Li2MgCl4 (Cmmm) by r²SCAN+rVV10 => G-modulus 19 GPa, Young modulus 48 GPa
NaHf5Ti2Si7Te7 (Cc) by r2SCAN meta-GGA => enthalpy of formation -0.77 eV per atom
WReO6 (C2) by r2SCAN meta-GGA => enthalpy of formation -1.93 eV per atom
MnFeH4 (P1), start: r²SCAN by DFT (r²SCAN) => r²SCAN bandgap before the G₀W₀ correction 0.73 eV
PdAg2 (C2/m) by r2SCAN meta-GGA => G-modulus 40 GPa, Young modulus 108 GPa
Cd3SnP2Se2 (P-4m2) by an optimally tuned hybrid (PBE-based) => tuned amount of Fock exchange in the short range 21.3 %, spread of the Wannier function used for tuning 3.68 Å²
Y24UMo3O48 (R-3) by HSE06 hybrid DFT => calculated E_gap 3.69 eV
Li4Zn2GaNbS8 (P-42m) by r2SCAN meta-GGA => bulk modulus B0 40 GPa
Zn15PdTe15 (Pmn21) by r2SCAN meta-GGA => mass per unit volume 5.74 g/cm^3, energy relative to competing phases 69 meV/atom, cohesive energy 2.44 eV per atom
Sc5Os4In (P4/m), (1 2 0) surface plane by r2SCAN meta-GGA => surface energy per unit area 2.00 J m-2
CuNi2O4 (Fd-3m), (310) surface by r2SCAN meta-GGA => surface energy per unit area 1.34 J m-2
Ba2Zr7O16 (P-31c) by r2SCAN meta-GGA => net magnetization 0.00 μB/atom
actinium sulfide (Ac2S3) (I-42d) by HSE06 hybrid DFT => net magnetization 0.00 μB/atom
Zr2GeTe2 (P-3c1) by r²SCAN+D4 => mass per unit volume 6.19 g/cm^3, energy relative to competing phases 36 meV/atom, DOS at the Fermi level 0.29 per eV per atom
Ta9S (P4/nmm) by r²SCAN+D4 => V/N 17.8 Å3/atom
Ge2P2S6 (R-3) by HSE06 hybrid DFT => calculated smallest direct gap 2.43 eV
tetragonal BiOCl (P4/nmm) by r2SCAN meta-GGA => enthalpy of formation -1.42 eV per atom; vs measured: formation enthalpy = -87.7 kcal/mol (298 K)
YBi2I3 (P31m) by r²SCAN+rVV10 => enthalpy of formation -0.93 eV per atom
V2W2O11 (C2/m) by r²SCAN+rVV10 => V/N 13.0 Å3/atom
Gd3BiO6 (P-3m1) by r2SCAN meta-GGA => weighted surface energy γ̄ (Wulff shape) 0.56 J m-2, dominant facet family's share of the equilibrium crystal shape (ECS) area 59 %, ECS flatness 2.83, particle elongation (Gibbs–Wulff construction) 1, energy of formation of a 5 nm nanocrystal -2.974 eV per atom
LiBaAl3N4 (I41/a) by HSE06 hybrid DFT => calculated smallest direct gap 3.83 eV
Ni16MoSi7O32 (P-43m) by r²SCAN+U => mass per unit volume 5.43 g/cm^3
Ti3O3(AsO4)2 (C2/c) by HSE06 hybrid DFT => enthalpy of formation -2.32 eV per atom
Hg2In8SnSe3S13 (R3m) by r²SCAN+rVV10 => V/N 23.8 Å3/atom
BaNb2O6 (P4) by r2SCAN meta-GGA => net magnetization 0.00 μB/atom
Pt5Ge2 (C2/c) by r2SCAN meta-GGA => mass per unit volume 16.39 g/cm^3, energy relative to competing phases 4 meV/atom, cohesive energy 5.51 eV per atom, DOS at the Fermi level 0.47 per eV per atom
NaCa3CeV3O13 (P-1) by r²SCAN+U => V/N 13.4 Å3/atom
Na4CuSc2In3ZrS12 (P21/m) by r²SCAN+rVV10 => enthalpy of formation -1.42 eV per atom
Co5B2As (I4/mcm) by r2SCAN meta-GGA => mass per unit volume 8.38 g/cm^3, energy relative to competing phases 79 meV/atom, cohesive energy 4.98 eV per atom, DOS at the Fermi level 0.26 per eV per atom
LiMn2Si2Te6 (R3) by r2SCAN meta-GGA => V/N 27.5 Å3/atom
Na2GaTeO4F3 (Imma) by HSE06 hybrid DFT => calculated E_gap 3.42 eV
α-magnesium orthosilicate, (1 0 0) surface plane by r2SCAN meta-GGA => VBM depth below vacuum 5.84 eV